With r2SCAN+rVV10, we obtain for a Sc-on-Sb substitution (ScSb) (site 1 of 2) in trigonal GST147 (substitution level 1/12) (remark: doubtful) a ΔE_sub of -3.10 eV. Calculations on a neutral Al vacancy (VAl) (next to 6 Al and 8 Ni) in PtNi5Al6 [Pmmm] (supercell of 24 atoms) with HSE12s yield an average DOS within approximately ±0.4 eV of the Fermi level of 0.337 states/eV per atom. With DFT (LDA), we obtain for Mo3Cr13 [Amm2] an average DOS within approximately ±0.4 eV of the Fermi level of 0.897 states/eV per atom. With optPBE-vdW, we obtain for a (1 0 1)-oriented Ba2Zn surface [I4/mcm] (5.5 Å thick) a work function of 2.52 eV. With hybrid DFT (HSE06), we obtain for neutral Ni on the Ge site (NiGe) (next to 6 Ni and 3 Ta) in TaNiGe [P-62m] (supercell of 27 atoms) an average DOS within approximately ±0.4 eV of the Fermi level of 0.368 states/eV per atom. With hybrid DFT (HSE06), we obtain for a (1 0 0)-oriented BaAgSF surface [P4/nmm] (16.8 Å thick) a calculated band gap E_g of 2.37 eV. Calculations on the (110) surface of MgAgCuIn [F-43m] (4.6 Å film) with DFT-PBEsol yield a work function of 4.09 eV. Calculations on an As-on-P substitution (AsP) (site 2 of 2) in Sr8AuP5 [I-4] (substitution level 1/10) with MACE-MPA-0 (machine-learned potential) yield a ΔE_sub of -0.14 eV. With DFT-PBEsol, we obtain for a W-on-Ti substitution (WTi) in LaTiAlGe2 [I-4m2] (substitution level 1/5) a ΔE_sub of 1.84 eV. Calculations on neutral B in an interstitial position (B_i) in Ba3Zn4Ge2 [C2/m] (supercell of 27 atoms) with hybrid DFT (HSE06) yield an average DOS within approximately ±0.4 eV of the Fermi level of 0.418 states/eV per atom. With DFT-PBEsol, we obtain for the (11-20) surface of Pb2SeTe [R3m] (6.5 Å film) an E_vac − E_CBM of 3.69 eV. Calculations on Ti2WMn3 [P4/mmm] with MS0 (remark: doubtful: the average over energy may be far from the value at the Fermi level itself, and can even change the other way) yield an average DOS within approximately ±0.4 eV of the Fermi level of 0.632 states/eV per atom. Calculations on an Ag-on-Pb substitution (AgPb) in PbSn2S3 [P-3m1] (substitution level 1/4) with DFT-PBEsol (remark: doubtful) yield a ΔE_sub of 1.16 eV. With DFT (r2SCAN), we obtain for Ge substituting for As in Ba2CdAsBi [Cmc21] (1 in 6) a ΔE_sub of 1.81 eV. Calculations on a (1 0 0)-oriented Zr4N5 surface [I4/m] (14.4 Å thick) with hybrid DFT (HSE06) yield an average DOS within approximately ±0.2 eV of the Fermi level of 0.142 states/eV per atom. With r2SCAN+rVV10, we obtain for a (0 1 0)-oriented Fe2PtNi4 surface [Cm] (5.1 Å thick) a calculated band gap E_g of 0.00 eV. With DFT-PBEsol, we obtain for a Cr-on-Al substitution (CrAl) in 211 MAX phase Ta2AlC (substitution level 1/8) a ΔE_sub of 1.92 eV. With DFT-PBEsol, we obtain for Zr3SnN [Cmcm] a θ_D from the mean sound velocity of 386.2 K. With r2SCAN+rVV10, we obtain for a neutral Mg interstitial in MgNiF5 [C2/c] (28-atom cell) (remark: not the ground state) a total spin magnetic moment of the cell of 8 μ_B and a largest local spin magnetic moment μ_spin of 1.966 μ_B. Calculations on a (0 0 1)-oriented LaIrIn2 surface [Cmcm] (8.1 Å thick) with r2SCAN-L (remark: doubtful: it includes the strain energy of another functional's geometry) yield a specific surface energy of 1.02 J/m^2. Calculations on a (11-20)-oriented PdNiCu2 surface [R-3m] (6.5 Å thick) with DFT-PBEsol yield a work function of 4.70 eV. Calculations on the (11-20) surface of CoAu2AgIn [P3m1] (8.7 Å film) with HISS (remark: doubtful: the cells may differ in a second way, such as a distortion that only some of them made, so their differences needn't come from the stated change) yield a work function of 4.52 eV. With PBEsol+DMFT, we obtain for VPdS2 [P-6m2] a largest screened d-shell local moment in the paramagnetic phase of 0.316 μ_B and a largest instantaneous d-shell magnetic moment of 1.816 μ_B. With TM, we obtain for Ti substituting for Co in Co3Si [P63/mmc] (1 in 18) an average DOS within approximately ±0.4 eV of the Fermi level of 1.093 states/eV per atom. Calculations on a Cu-on-Mn substitution (CuMn) in K2MnSe2 [Ibam] (substitution level 1/6) with DFT (LDA) (remark: not the ground state) yield a total spin magnetic moment of the cell of 24 μ_B and a largest local spin magnetic moment μ_spin of 4.291 μ_B. With PET-OMat-S (machine-learned potential), we obtain for Pt4Au [C2/m] a bulk elastic modulus of 219 GPa. With rVV10, we obtain for RuPd2O6 [P-31m] an average DOS within approximately ±0.4 eV of the Fermi level of 0.455 states/eV per atom, a spin polarization near E_F of -74.47 % and a largest local spin magnetic moment μ_spin of 1.211 μ_B. Calculations on Pd5Ni4 [Immm] with DFT-PBEsol yield an average DOS within approximately ±0.4 eV of the Fermi level of 1.459 states/eV per atom, a spin polarization near E_F of -57.52 % and a largest local spin magnetic moment μ_spin of 0.840 μ_B. Calculations on vanadium(IV) selenide [Cmcm] with r2SCAN+D3(BJ) yield a cell volume per atom of 20.4 A^3/atom. With DFT (r2SCAN), we obtain for neutral O in an interstitial position (O_i) in Fr3IrF6 [Fm-3m] (supercell of 30 atoms) a max. displacement of host atoms of 0.776 angstrom. Calculations on a (1 1 0)-oriented Ti2Ni surface [Cmcm] (8.5 Å thick) with hybrid DFT (HSE06) yield a calculated band gap E_g of 0.00 eV. With DFT (LDA), we obtain for a (1 0 0)-oriented MoCoNi2Si5 surface [I-4m2] (7.5 Å thick) a work function of 4.72 eV.